First-principles data

crystal & symmetry & case & method & remark & result \\
\hline
wurtzite-derived ZnSiN2 & - & +1.5% uniaxial deformation along [010] & PET-OMAD-S (machine-learned potential) & - & strain energy per atom 2.014 meV/atom; uniaxial stress (tension positive) 4.272 GPa \\
MgCdZn2O4 (magnesium cadmium zinc oxide) & P3m1, No. 156 & +2.25% (0001) biaxial strain & DFT (PBE) & - & strain energy per atom 6.423 meV/atom; average in-plane stress (tensile positive) 3.422 GPa \\
C5Si7 & P3m1, No. 156 & shear strain of +3.6% between the [1-100] and [0001] directions & PET-MAD-S 1.6 (machine-learned potential) & - & strain energy per atom 4.915 meV/atom; σ_shear 3.797 GPa \\
WMoSe4 & P-6m2 & -0.8% biaxial strain in the (0001) plane & GFN1-xTB (tight binding) & doubtful: it relaxed to a cell whose proportions differ from the given one's by over 8% & strain energy per atom 1.369 meV/atom; average in-plane stress (tensile positive) -1.449 GPa \\
dolomite-type CdMgC2O6 & R-3, No. 148 & shear strain of +1.8% between the [1-100] and [0001] directions & MACE-MPA-0 (machine-learned potential) & - & strain energy per atom 0.403 meV/atom; σ_shear 0.671 GPa \\
Li2ZnSnS4 & I-42m & +1.5% uniaxial strain along [100], other dimensions held & DFT (PBE) & - & strain energy per atom 0.915 meV/atom; uniaxial stress (tension positive) 0.880 GPa \\
Sc4InN5 (scandium indium nitride) & R-3m, No. 166 & +1.6% (0001) biaxial strain & DFT (PBE) & - & strain energy per atom 7.917 meV/atom; average in-plane stress (tensile positive) 6.743 GPa \\
hexagonal BN & - & +0.8% uniaxial deformation along [1-100] & rev-vdW-DF2 & - & strain energy per atom 1.426 meV/atom; uniaxial stress (tension positive) 6.602 GPa \\
intermetallic LiBaBi & P-62m, No. 189 & -1% uniaxial deformation along [0001] & DFT (PBE) & - & strain energy per atom 0.495 meV/atom; uniaxial stress (tension positive) -0.435 GPa \\
Y2ScInN4 & I-4m2 & +4.5% biaxial strain in the (001) plane & DFT (PBE) & - & strain energy per atom 42.42 meV/atom; average in-plane stress (tensile positive) 9.948 GPa \\
InHF2 & P4/mmm, No. 123 & +3% (001) biaxial strain & DFT (PBE) & - & strain energy per atom 18.85 meV/atom; average in-plane stress (tensile positive) 5.673 GPa \\
alpha-LiAlO2 & R-3m & +1% biaxial strain in the (0001) plane & DFT (PBE) & - & strain energy per atom 2.146 meV/atom; average in-plane stress (tensile positive) 4.558 GPa \\
GaAlN2 (gallium aluminum nitride) & P3m1, No. 156 & +1% (0001) biaxial strain & DFT (PBEsol) & - & strain energy per atom 2.772 meV/atom; average in-plane stress (tensile positive) 4.270 GPa \\
intermetallic IrCo2Al & Immm, No. 71 & -0.5% uniaxial deformation along [100] & MACE-MPA-0 (machine-learned potential) & - & strain energy per atom 0.140 meV/atom; uniaxial stress (tension positive) -0.732 GPa \\
ZnMnTe2 (zinc manganese telluride) & Pmmm, No. 47 & +2.25% equibiaxial strain in (010), other strain components zero & SevenNet-l3i5 (machine-learned potential) & - & strain energy per atom 7.514 meV/atom; average in-plane stress (tensile positive) 2.169 GPa \\
WTiMoS6 (tungsten titanium molybdenum sulfide) & - & two-dimensional crystal, uniaxially strained in-plane by -1%, normal to a shortest lattice vector & CHGNet 0.3.0 (machine-learned potential) & - & strain energy per atom 0.595 meV/atom; uniaxial stress as force per unit width (positive for tension) -0.656 N/m \\
willemite-II Si3N4 & - & shear strain of +1.12% between the [001] and [110] directions & DFT (PBE) & - & strain energy per atom 0.804 meV/atom; σ_shear 2.353 GPa \\
Cd2SeS & P-4m2, No. 115 & +1.5% (001) biaxial strain & SevenNet-0 (machine-learned potential) & - & strain energy per atom 1.514 meV/atom; average in-plane stress (tensile positive) 0.575 GPa \\
γ′-Co3Nb & - & -1% (001) biaxial strain & PET-OMAD-S (machine-learned potential) & - & strain energy per atom 2.690 meV/atom; average in-plane stress (tensile positive) -3.645 GPa \\
γ-CuCl & - & +1.5% uniaxial deformation along [110] & GFN1-xTB (tight binding) & - & strain energy per atom 0.552 meV/atom; uniaxial stress (tension positive) 0.576 GPa \\
anatase (TiO2) & - & -0.5% (110) biaxial strain & GFN1-xTB (tight binding) & - & strain energy per atom 0.349 meV/atom; average in-plane stress (tensile positive) -1.106 GPa \\
HfSnC2 (hafnium tin carbide) & Cm, No. 8 & shear strain of +4.5% between the [010] and [001] directions & DFT (PBE) & - & strain energy per atom 7.058 meV/atom; σ_shear 3.092 GPa \\
24R-SiC & R3m & +2.4% shear strain between [0001] and [1-100] & MEAM (force field) & - & strain energy per atom 2.131 meV/atom; σ_shear 2.756 GPa \\
InAs (indium arsenide) & - & -3% equibiaxial strain in (001), other strain components zero & SevenNet-l3i5+D3(BJ) (machine-learned potential) & - & strain energy per atom 20.37 meV/atom; average in-plane stress (tensile positive) -4.061 GPa \\